Calculated properties

1. gaseous Te(vinyl)2, name: divinyltellurium: binary-encounter-Bethe (BEB) theory on Hartree-Fock orbitals with an ωB97M-V threshold (remark: this method missed its lab check) peak electron-impact total ionization cross section (TICS) 14.8 Å²
2. surface reaction Ni(CO)$_4$(a) → Ni(CO)$_3$(a) + CO(a) on Si-terminated NiSi$_2$(111) with I preadsorbed at 5.2 atoms nm⁻², A = 1.15 nm²: harmonic transition-state theory on r²SCAN+rVV10//rev-vdW-DF2 (remark: the same calculation in rev-vdW-DF2 missed its lab check on clean surfaces' barriers; only an estimate, as no saddle converged; may be too fast, as any rise to the separated fragments isn't counted) log10 k$_f$(200 °C) in s⁻¹ 3.4, log10 k$_f$(300 °C) in s⁻¹ 4.5, log10 k$_f$(400 °C) in s⁻¹ 5.3, log10 of the probability of reaction per impinging gas molecule at 300 °C, provided the layer does not block it -8.2